DFT results

| Crystal | Symmetry | System | Functional | Remark | Result |
|---|---|---|---|---|---|
| one Zn atom on a free-standing octahedral (1T) HfS2 monolayer missing one S atom from the upper face and a nearest S atom from the lower face | - | - | HSE06+rVV10 on r²SCAN+rVV10 geometries | the same calculation in r2SCAN+rVV10 missed its lab check | maximum binding energy over all sites, relative to the free atom (positive = bound) 1.04 eV; energy at the penetration transition state, referenced to the free atom -0.02 eV; energy of the lowest-energy site referenced to the adatom on the pristine sheet -0.85 eV; saddle-point energy for permeation through the sheet, relative to an adatom on the pristine sheet 0.17 eV |
| single Rh adatom on a free-standing pristine 1T-PtS2 monolayer | - | - | RPBE on r²SCAN+rVV10 geometries | the same calculation in r2SCAN+rVV10 missed its lab check | maximum binding energy over all sites, relative to the free atom (positive = bound) 2.61 eV |
| one Hf atom on free-standing single-layer 1H-MoS2 with a lone substitutional Nb on one Mo position | - | - | RPBE on r²SCAN+rVV10 geometries | the same calculation in r2SCAN+rVV10 missed its lab check; a lower state that displaces an atom of the sheet isn't counted | maximum binding energy over all sites, relative to the free atom (positive = bound) 3.58 eV; energy of the lowest-energy site referenced to the adatom on the pristine sheet -1.64 eV |
| one Zr atom on free-standing pristine monolayer 1H-TaS2 | - | - | rev-vdW-DF2 | the same calculation in r2SCAN+rVV10 missed its lab check | maximum binding energy over all sites, relative to the free atom (positive = bound) 7.47 eV; energy at the penetration transition state, referenced to the free atom -3.56 eV; energy at the most stable site relative to bulk Zr -1.12 eV; E_TS for penetration vs. bulk Zr 2.80 eV |
| one Nb atom on unsupported monolayer h-BN with one missing N atom | - | - | HSE06+rVV10 on r²SCAN+rVV10 geometries | the same calculation in r2SCAN+rVV10 missed its lab check; a lower state that displaces an atom of the sheet isn't counted | maximum binding energy over all sites, relative to the free atom (positive = bound) 4.00 eV; energy of the lowest-energy site referenced to the adatom on the pristine sheet -3.08 eV |
| one Zr atom on free-standing monolayer h-BN with a divacancy | - | - | r²SCAN+rVV10 | this method missed its lab check | maximum binding energy over all sites, relative to the free atom (positive = bound) 9.26 eV; energy at the most stable site relative to bulk Zr -3.31 eV; energy of the lowest-energy site referenced to the adatom on the pristine sheet -8.25 eV |
| Cu | Fm-3m | W_Cu-B_i pair, 108-site supercell, 4.12 Å apart, sharing 1 host neighbour, B beside 6 Cu | PBEsol on rescaled r²SCAN geometries | not checked against measurements; the lone B has another site of nearly the same energy | pair binding energy (positive when binding is favorable) 0.007 eV |
| one P atom on free-standing monolayer h-BN with a divacancy | - | - | rev-vdW-DF2 on r²SCAN+rVV10 geometries | barely checked against measurements | atomic binding energy at the strongest binding site (free-atom reference, exothermic positive) 6.99 eV; energy relative to an adatom on the pristine sheet (at its deepest site) -6.82 eV |
| single Ag atom on free-standing graphene with a C monovacancy whose 3 edge atoms are substituted by N | - | - | HSE06+rVV10 on r²SCAN+rVV10 geometries | the same calculation in r2SCAN+rVV10 missed its lab check | maximum binding energy over all sites, relative to the free atom (positive = bound) 2.24 eV; energy at the penetration transition state, referenced to the free atom 2.52 eV; energy of the lowest-energy site referenced to the adatom on the pristine sheet -2.06 eV; saddle-point energy for permeation through the sheet, relative to an adatom on the pristine sheet 2.69 eV |
| one Co atom on free-standing monolayer 1H-MoSe2 with two neighbouring empty Se columns | - | - | r²SCAN+rVV10 | this method missed its lab check | maximum binding energy over all sites, relative to the free atom (positive = bound) 4.55 eV; energy at the penetration transition state, referenced to the free atom -2.83 eV; energy at the most stable site relative to bulk Co 0.35 eV; E_TS for penetration vs. bulk Co 2.07 eV; energy of the lowest-energy site referenced to the adatom on the pristine sheet -2.54 eV; saddle-point energy for permeation through the sheet, relative to an adatom on the pristine sheet -0.82 eV |
| single Co atom on freestanding 1H-WS2 monolayer with one S vacancy in the top S layer | - | - | RPBE on r²SCAN+rVV10 geometries | the same calculation in r2SCAN+rVV10 missed its lab check | maximum binding energy over all sites, relative to the free atom (positive = bound) 3.06 eV; energy at the penetration transition state, referenced to the free atom 1.14 eV; energy of the lowest-energy site referenced to the adatom on the pristine sheet -1.36 eV; saddle-point energy for permeation through the sheet, relative to an adatom on the pristine sheet 2.85 eV |
| single Sb adatom on substrate-free graphene with a Stone-Wales defect | - | - | r²SCAN+rVV10 | this method missed its lab check | maximum binding energy over all sites, relative to the free atom (positive = bound) 0.36 eV; energy at the penetration transition state, referenced to the free atom 6.14 eV; energy at the most stable site relative to bulk Sb 2.43 eV; E_TS for penetration vs. bulk Sb 8.93 eV; energy of the lowest-energy site referenced to the adatom on the pristine sheet -0.19 eV; saddle-point energy for permeation through the sheet, relative to an adatom on the pristine sheet 6.31 eV |
| one Re atom on free-standing monolayer 1H-MoS2 with two neighbouring empty S columns | - | - | RPBE on r²SCAN+rVV10 geometries | the same calculation in r2SCAN+rVV10 missed its lab check; a second code binds it more weakly | maximum binding energy over all sites, relative to the free atom (positive = bound) 4.88 eV; energy at the penetration transition state, referenced to the free atom -2.75 eV |
| Al | Fm-3m | Ru_Al-H_i pair, 108-site supercell, 1.72 Å apart, sharing no host neighbours, H beside 3 Al | DFT-r2SCAN | not checked against measurements | pair binding energy (positive when binding is favorable) -0.047 eV |
| Ta adatom on a free-standing InSe monolayer containing a single top-layer Se vacancy | - | - | RPBE on r²SCAN+rVV10 geometries | the same calculation in r2SCAN+rVV10 missed its lab check; a lower state that displaces an atom of the sheet isn't counted | maximum binding energy over all sites, relative to the free atom (positive = bound) 4.18 eV; energy of the lowest-energy site referenced to the adatom on the pristine sheet 0.12 eV |
| one H atom on free-standing graphene with a six-atom hole (one ring) whose 6 rim atoms are replaced by N | - | - | RPBE-D3(0) on r²SCAN+rVV10 geometries | barely checked against measurements | atomic binding energy at the strongest binding site (free-atom reference, exothermic positive) 3.27 eV; energy relative to ½ H2 (at its deepest site) -0.99 eV; energy relative to an adatom on the pristine sheet (at its deepest site) -2.44 eV |
| single Ir atom on freestanding 1H-MoTe2 monolayer with one Te vacancy in the top Te layer | - | - | r²SCAN+rVV10 | this method missed its lab check | maximum binding energy over all sites, relative to the free atom (positive = bound) 6.66 eV; energy at the penetration transition state, referenced to the free atom -3.48 eV; energy at the most stable site relative to bulk Ir 0.92 eV; E_TS for penetration vs. bulk Ir 4.11 eV; energy of the lowest-energy site referenced to the adatom on the pristine sheet -3.21 eV; saddle-point energy for permeation through the sheet, relative to an adatom on the pristine sheet -0.03 eV |
| one Pt atom on free-standing monolayer 1T-ZrS2 with one S vacancy in the upper face | - | - | rev-vdW-DF2 on r²SCAN+rVV10 geometries | the same calculation in r2SCAN+rVV10 missed its lab check | maximum binding energy over all sites, relative to the free atom (positive = bound) 6.63 eV; energy at the penetration transition state, referenced to the free atom -4.19 eV; energy of the lowest-energy site referenced to the adatom on the pristine sheet -1.67 eV; saddle-point energy for permeation through the sheet, relative to an adatom on the pristine sheet 0.76 eV |
| one Pb atom on free-standing monolayer h-BN with a divacancy | - | - | RPBE on r²SCAN+rVV10 geometries | the same calculation in r2SCAN+rVV10 missed its lab check | maximum binding energy over all sites, relative to the free atom (positive = bound) 5.32 eV; energy at the penetration transition state, referenced to the free atom -2.58 eV; energy of the lowest-energy site referenced to the adatom on the pristine sheet -5.31 eV; saddle-point energy for permeation through the sheet, relative to an adatom on the pristine sheet -2.56 eV |
| one Mn atom on free-standing monolayer 1H-TaS2 with one Ta vacancy | - | - | r²SCAN+rVV10 on rev-vdW-DF2 geometries | this method missed its lab check; noisy, as this method makes the sheet falsely magnetic | maximum binding energy over all sites, relative to the free atom (positive = bound) 7.41 eV; energy of the lowest-energy site referenced to the adatom on the pristine sheet -4.06 eV |
| one Ag atom on a free-standing octahedral (1T) SnS2 monolayer missing one S atom from the upper face and a nearest S atom from the lower face | - | - | RPBE on r²SCAN+rVV10 geometries | the same calculation in r2SCAN+rVV10 missed its lab check | maximum binding energy over all sites, relative to the free atom (positive = bound) 1.14 eV; energy at the penetration transition state, referenced to the free atom -0.42 eV; energy of the lowest-energy site referenced to the adatom on the pristine sheet -0.22 eV; saddle-point energy for permeation through the sheet, relative to an adatom on the pristine sheet 0.49 eV |
| one C atom on free-standing monolayer 1H-WS2 with one S vacancy in the upper face | - | - | rev-vdW-DF2 on r²SCAN+rVV10 geometries | barely checked against measurements | atomic binding energy at the strongest binding site (free-atom reference, exothermic positive) 7.14 eV |
| lone Cs adatom on a suspended h-BN sheet, one layer thick, with a tetravacancy of one N and its three neighbours, its 6 edge atoms replaced by O | - | - | HSE06+rVV10 on r²SCAN+rVV10 geometries | the same calculation in r2SCAN+rVV10 missed its lab check | maximum binding energy over all sites, relative to the free atom (positive = bound) 0.90 eV; energy at the penetration transition state, referenced to the free atom 0.71 eV; energy of the lowest-energy site referenced to the adatom on the pristine sheet -0.61 eV; saddle-point energy for permeation through the sheet, relative to an adatom on the pristine sheet 0.99 eV |
| one Nb atom on free-standing pristine monolayer 1T-ZrS2 | - | - | rev-vdW-DF2 on r²SCAN+rVV10 geometries | the same calculation in r2SCAN+rVV10 missed its lab check; may not be converged | maximum binding energy over all sites, relative to the free atom (positive = bound) 5.78 eV; energy at the penetration transition state, referenced to the free atom -3.56 eV |
| one K atom on free-standing monolayer h-BN with a single B vacancy whose 3 rim atoms are replaced by O | - | - | RPBE on r²SCAN+rVV10 geometries | the same calculation in r2SCAN+rVV10 missed its lab check | maximum binding energy over all sites, relative to the free atom (positive = bound) 0.04 eV; energy at the penetration transition state, referenced to the free atom 6.18 eV; energy of the lowest-energy site referenced to the adatom on the pristine sheet -0.12 eV; saddle-point energy for permeation through the sheet, relative to an adatom on the pristine sheet 6.10 eV |
| Mo | Im-3m | Ti_Mo-H_i pair, 108-site supercell | PBEsol on rescaled r²SCAN geometries | not checked against measurements | binding energy of the lowest-energy configuration found (positive = attractive) 0.224 eV |
| one Mo atom on a free-standing octahedral (1T) HfSe2 monolayer missing one Se atom from the upper face and a nearest Se atom from the lower face | - | - | HSE06+rVV10 on r²SCAN+rVV10 geometries | the same calculation in r2SCAN+rVV10 missed its lab check; includes a lasting relaxation of the sheet; the empty opening is metastable | maximum binding energy over all sites, relative to the free atom (positive = bound) 3.68 eV; energy of the lowest-energy site referenced to the adatom on the pristine sheet -0.93 eV |
| single Sc atom on free-standing graphene with a six-atom hole (one ring) | - | - | RPBE on r²SCAN+rVV10 geometries | the same calculation in r2SCAN+rVV10 missed its lab check | maximum binding energy over all sites, relative to the free atom (positive = bound) 8.93 eV; energy of the lowest-energy site referenced to the adatom on the pristine sheet -8.08 eV |
| one Li atom on free-standing monolayer 1H-MoSe2 with O in place of one Se of the upper face | - | - | r²SCAN+rVV10 | this method missed its lab check | maximum binding energy over all sites, relative to the free atom (positive = bound) 2.17 eV; energy at the penetration transition state, referenced to the free atom 1.58 eV; energy at the most stable site relative to bulk Li -0.55 eV; E_TS for penetration vs. bulk Li 3.20 eV; energy of the lowest-energy site referenced to the adatom on the pristine sheet -0.58 eV; saddle-point energy for permeation through the sheet, relative to an adatom on the pristine sheet 3.18 eV |
| single Bi adatom on substrate-free graphene with a Stone-Wales defect | - | - | HSE06+rVV10 on r²SCAN+rVV10 geometries | the same calculation in r2SCAN+rVV10 missed its lab check | maximum binding energy over all sites, relative to the free atom (positive = bound) 0.32 eV; energy at the penetration transition state, referenced to the free atom 8.51 eV; energy of the lowest-energy site referenced to the adatom on the pristine sheet -0.12 eV; saddle-point energy for permeation through the sheet, relative to an adatom on the pristine sheet 8.71 eV |
| Ag single atom on free-standing 1L 1H-MoS2 with an opposite-face S divacancy at minimum separation, at 4% biaxial tensile strain | - | - | RPBE on r²SCAN+rVV10 geometries | the same calculation in r2SCAN+rVV10 missed its lab check | maximum binding energy over all sites, relative to the free atom (positive = bound) 1.80 eV; energy at the penetration transition state, referenced to the free atom 0.20 eV; energy of the lowest-energy site referenced to the adatom on the pristine sheet -1.71 eV; saddle-point energy for permeation through the sheet, relative to an adatom on the pristine sheet 0.29 eV |
| one Nb atom on suspended single-layer 1H-MoSe2 containing one Mo vacancy | - | - | r²SCAN+rVV10 | this method missed its lab check | maximum binding energy over all sites, relative to the free atom (positive = bound) 13.33 eV; energy at the most stable site relative to bulk Nb -6.57 eV; energy of the lowest-energy site referenced to the adatom on the pristine sheet -11.14 eV |